Calculated properties

CsLaTi₂Se₆ [P6̄m2], cell parameters taken from CsLaZr₂Se₆ by GGA-PBEsol → mean distance to the nearest neighbour 2.759 Å, mean distance from the Ti site to its 6 nearest neighbours 2.574 Å
Pt₂SnTe₆ [P3̄m1], -3% uniaxial deformation along [11̄00], cell otherwise fixed by PBE+D3(BJ) → mean distance to the nearest neighbour 2.769 Å, shortest distance from Sn to its first shell of neighbours 2.950 Å, longest distance from Sn to its first shell of neighbours 2.989 Å